{"formula": "amorphous SiO2 with 4.1 OH per nm²", "case": "band of the bend of OH bonded to Si (mixed with the Si-O stretch of OH bonded to Si; motion of the slab's own bonds; the highest in wavenumber of 3 such; one mode per cell) at the reacting site before the step O-H* + O-MoOCl3* → (O)2MoOCl2* + HCl (earlier: MoOCl4 binds at O-H and loses Cl as HCl), 1.5 nm² cell", "xc": "r2SCAN+rVV10", "remark": "such values missed their lab check in r2SCAN+rVV10; one small patch, and a learned potential made the glass", "harmonic wavenumber [cm-1]": 983}
{"formula": "polar orthorhombic HfO2", "sg": "Pca2_1", "case": "H_i–Sr_Hf, charge -3, C1 symmetry, local vibrational mode: the highest of 3", "xc": "HSE06 at r2SCAN's lattice", "harmonic wavenumber [cm-1]": 1471}
{"formula": "H–Ge(111) (one Ge–H bond per surface Ge)", "case": "band of the Ge-H stretch of GeH bonded to three Ge (5 modes per cell) at the reacting site before the step Ge-H* + SiMe3(NMe2) → Ge-SiMe3* + HNMe2, simulation cell of 1.2 nm²", "xc": "r2SCAN+rVV10", "harmonic wavenumber (intensity-weighted mean) [cm-1]": 2051, "anharmonic wavenumber (Morse estimate) [cm-1]": 1970, "harmonic wavenumber with D in place of H [cm-1]": 1460}
{"formula": "GaP", "case": "H_i–N_P, charge -1, C2v symmetry, local vibrational mode: the highest of 6, an asymmetric Ga-H-Ga stretch", "xc": "HSE06 at r2SCAN's lattice", "remark": "the cell may be too small", "harmonic wavenumber (64-site cell, one k-point) [cm-1]": 1308}
{"formula": "4H-SiC", "sg": "P63mc", "case": "B on Si's site next to B on Si's site, 4H polytype, charge 0, C1 symmetry, local vibrational mode: the 4th highest of 4, mostly of atoms other than the defect's B and B, in a phonon gap", "xc": "r2SCAN", "remark": "its lab check passed, but had no case like this", "harmonic wavenumber [cm-1]": 679, "harmonic wavenumber (¹⁰B in place of ¹¹B at both of the defect's B) [cm-1]": 681}
{"formula": "ZnO", "case": "Li_Zn–Al_Zn, charge 0, Cs symmetry, local vibrational mode: the 3rd highest of 10, mainly a stretch of O-Al", "xc": "RPBE at r2SCAN's lattice", "remark": "its lab check passed, but had no case like this", "harmonic wavenumber [cm-1]": 667}
{"formula": "(2×1)-reconstructed Si(100) surface with each dimer atom capped by a single H", "case": "band of the skeletal bend at C bonded to three C and Ru (the higher in wavenumber of 2 such; 2 modes per cell) at the reacting site after the step Si-H* + Ru(EtCp)(dmpd) → Si-Ru(EtCp)* + Hdmpd (dmpd = 2,4-dimethylpentadienyl), simulation cell of 1.2 nm²", "xc": "rev-vdW-DF2", "remark": "the product may have lower forms", "harmonic wavenumber (intensity-weighted mean) [cm-1]": 604}
{"formula": "β-Si3N4(0001) with 6.0 NH2/nm² and 6.0 NH/nm²", "case": "band of the antisymmetric N-C stretch of CH3 bonded to N (mixed with the rock of CH3 bonded to N; 2 modes per cell) at the reacting site after the step N-H* + HfCp(NMe2)3 → N-Hf(C5H5)(NMe2)2* + HNMe2, simulation cell of 1.5 nm²", "xc": "PBEsol", "remark": "such values missed their lab check in r2SCAN+rVV10; the product may have lower forms", "harmonic wavenumber (intensity-weighted mean) [cm-1]": 1161}
{"formula": "GaN", "case": "N_i–N_i, charge +1, C1 symmetry, local vibrational mode: the 3rd highest of 7, shared by the defect's N and N", "xc": "PBEsol at r2SCAN's lattice", "harmonic wavenumber [cm-1]": 1095}
{"formula": "amorphous InGaZnO4 slab bearing 6.9 OH per square nanometer of surface", "case": "band of the bend of OH bonded to Ga and In (the higher in wavenumber of 2 such; one mode per cell) at the reacting site after the step O-H* + O-Si(SiCl3)Cl2* → (O)2Si(SiCl3)Cl* + HCl (earlier: Si2Cl6 binds at O-H and loses Cl as HCl; SiCl3 = trichlorosilyl), simulation cell of 1.2 nm²", "xc": "PBEsol", "remark": "such values missed their lab check in r2SCAN+rVV10; one small patch, and a learned potential made the glass; another conformer than in r2SCAN+rVV10; the product may have lower forms", "harmonic wavenumber [cm-1]": 942}
{"formula": "hydroxyl-covered (0001) face of alpha-Al2O3 with 15.3 bridged OH groups/nm²", "case": "band of the O-H stretch of hydrogen-bonded OH bonded to two Al (the higher in wavenumber of 2 such; one mode per cell) at the reacting site before the step O-H* + O-HfCl3* → (O)2HfCl2* + HCl (earlier: HfCl4 binds at O-H and loses Cl as HCl), simulation cell of 1.4 nm²", "xc": "PBEsol", "remark": "such values missed their lab check in r2SCAN+rVV10", "harmonic wavenumber [cm-1]": 3522}
{"formula": "clean (110) surface of molybdenum", "case": "band of the Mo-C stretch of CH3 bonded to In and Mo (one mode per cell) at the reacting site after the step InMe3 → InMe2* + Me*, simulation cell of 1.1 nm²", "xc": "r2SCAN+rVV10", "remark": "such values missed their lab check in r2SCAN+rVV10; the product may have lower forms", "harmonic wavenumber [cm-1]": 369, "harmonic wavenumber with D in place of H [cm-1]": 313}
{"formula": "sphalerite-type ZnS(110) with a 2:1 mix of molecular and dissociated (SH + H) H2S, totaling one molecule per surface Zn", "case": "band of the S-H stretch of hydrogen-bonded SH2 bonded to Zn (the lower in wavenumber of 2 such; one mode per cell), simulation cell of 1.2 nm²", "xc": "rev-vdW-DF2", "harmonic wavenumber [cm-1]": 2020}
{"formula": "C", "sg": "Fd-3m", "case": "Sn on C's site next to interstitial C, charge +1, Cs symmetry, local vibrational mode: the highest of 4 found about its light atoms", "xc": "HSE06 at r2SCAN's lattice", "remark": "the defect has a further local mode, which wasn't calculated", "harmonic wavenumber [cm-1]": 2003}
{"formula": "bare Ru(0001)", "case": "band of the scissor of CH2 bonded to C and Zn (one mode per cell) at the reacting site after the step ZnEt2 → ZnEt* + Et*, 1.0 nm² cell", "xc": "PBEsol", "remark": "such values missed their lab check in r2SCAN+rVV10; the product may have lower forms", "harmonic wavenumber [cm-1]": 1373}
{"formula": "rutile GeO2", "sg": "P4_2/mnm", "case": "Va_O–Si_Ge, charge 0, C2v symmetry, local vibrational mode: the 2nd highest of 2, in a phonon gap", "xc": "PBEsol at r2SCAN's lattice", "remark": "its lab check passed, but had no case like this; may lie within the host's longitudinal optical band", "harmonic wavenumber [cm-1]": 465}
{"formula": "zinc-blende GaAs", "sg": "F-43m", "case": "As on Ga's site next to B on Ga's site, charge +1, Cs symmetry, local vibrational mode: the highest of 3", "xc": "PBEsol at r2SCAN's lattice", "harmonic wavenumber (64-site cell, one k-point) [cm-1]": 525}
{"formula": "clean TiN(100)", "case": "band of the Ti-Cl stretch of Cl bonded to Ti (one mode per cell) at the reacting site after the step HfCl4 → HfCl3* + Cl*, simulation cell of 1.2 nm²", "xc": "r2SCAN+rVV10", "remark": "such values missed their lab check in r2SCAN+rVV10; the product may have lower forms; less sure, as it couples to atoms that were held", "harmonic wavenumber [cm-1]": 313}